Simulation summary

[CHGNet 0.3.0 (machine-learned potential)] AlGaSb2 (Pm, #6), uniaxial [010] strain of -1.6%: strain energy E_s = 0.547 meV per atom, uniaxial stress (+ tensile, − compressive) = -0.366 GPa
[PET-OMat-S (machine-learned potential)] hexagonal MnFeP (P-62m): c44 = 113.4 GPa, ν (Hill average) = 0.266, polycrystalline longitudinal sound velocity = 6.728 km/s, polycrystalline shear wave velocity = 3.799 km/s, Debye temperature Θ_D from the average sound velocity = 560.4 K
[revPBE+D3(BJ)] GaInN2 (Cm, #8): directional harmonic mean hole mass ⟨1/m_h*⟩⁻¹ = 0.204 m_e
[PBEsol] PbZnSiSe4 (I-4): volume per atom = 28.2 Å3/atom
[PBEsol] zinc-blende tin carbide: incompressibility = 134 GPa
[PBE] SnHfS4 (P-4m2, #115): density of states within about 0.2 eV of the Fermi energy = 0.103 states/eV per atom
[PBE] TiZrBa2O6 (Pmm2, #25): first-shell Ti bond distance (max.) = 2.077 Å
[r2SCAN] AlSc5N6 (C2/m, #12): heat of formation = -2.03 eV/atom